Computed values

formula & symmetry & case & method & minimum C-Cu distance [Å] & C offset from the nearest ideal Cu position [Å] & C jump distance [Å] \\
\hline
copper & Fm-3m & C_i diffusion, at the highest saddle for diffusion in three dimensions, C next to 6 Cu & r²SCAN & 1.78 & 1.27 & 2.53 \\